Simulation summary

HSE run on Sr4HfTi3O12 [Cmmm] finished: calculated band-gap energy = 3.40 eV
r²SCAN run on CaAsP2 [P-1] finished: Pugh's ratio B/G = 1.70, longitudinal speed of sound = 5.21 km/s, transverse speed of sound = 2.99 km/s, average acoustic velocity = 3.32 km/s, characteristic Debye temperature Θ = 356 K, κph,min = 0.81 W/m·K
r²SCAN run on Ca2Pt4InSn3 [P-4m2] finished: In quadrupolar coupling constant CQ (absolute value) = 76.5 MHz, highest-frequency In NQR line = 12.7 MHz
r²SCAN run on La3Rh7Pd2 [R-3m] finished: 400–700 nm absorption cross section per volume of a sphere in water in the small-particle limit = 13 μm²/μm³, 700–1350 nm absorption cross section per volume of a sphere in water in the small-particle limit = 3.7 μm²/μm³
r²SCAN run on RuMo2S4 [P-1] finished: stiffness matrix element C44 = 23.7 GPa, stiffness matrix element C55 = 20.1 GPa, stiffness matrix element C66 = 25.6 GPa, stiffness matrix element C14 = 2.1 GPa, stiffness matrix element C15 = -4.1 GPa, stiffness matrix element C16 = 3.0 GPa
r²SCAN run on Ca6Au5P [Immm] finished: 3d-projected local density of states at the Fermi level per eV per calcium atom = 0.39, 5d-projected local density of states at the Fermi level per eV per gold atom = 0.031, 3p-projected local density of states at the Fermi level per eV per phosphorus atom = 0.12
r²SCAN run on Ca5ZnO6 [C2/m] finished: effective mass of holes at 24° to the a-axis = 3.3 m_e, hole mass 24° off the ab-plane normal = 4.5 m_e, hole effective mass along the b axis = 6.1 m_e
r²SCAN+rVV10 shifted to the HSE06 gap run on TlMgPuBr6 [P-31c] finished: long-wavelength refractive index = 1.80, electronic dielectric constant = 3.24, n at 589 nm = 1.83, Δn(λ → ∞) = 0.025, optical anisotropy Δn (589 nm) = 0.028, Abbe number Vd = 36